formula; symmetry; system; method; electron band mass [m_e]
triclinic AgGaSO; P1; P1 ordered phase, 60% dissimilar pairs; PBEsol; 0.16
tetragonal KLiSn4Cl10; I422; -; PBEsol; 0.54
cubic MgO (magnesium oxide); Pm-3m; under 4 GPa; optB88-vdW; 0.26
C10H24N2O4; C2/m; -; LDA; 4.83